Computed values

[r²SCAN ΔSCF on r²SCAN+rVV10 geometries] bare Mo(110), surface Mo atom (bonded to H and 10 Mo, and to 2 C of the adsorbate; level with the adsorbate-free surface's top heavy atom) beside the adsorbed product of the step Cu(acac)2 → Cu(acac)* + acac*, coverage 0.89 per nm² (remark: its lab check passed, but had no case like this; the product may have lower forms): binding energy E_b of the molybdenum 3d5/2 level with respect to the Fermi energy after calibration to one experimental line = 227.71 eV, XPS chemical shift of Mo 3d5/2 from the substrate component = -0.18 eV, Mo 3d5/2 core-level shift excluding final-state screening, relative to the same line of the substrate = -0.09 eV, final-state contribution to the Mo 3d5/2 core-level shift relative to the substrate peak = -0.09 eV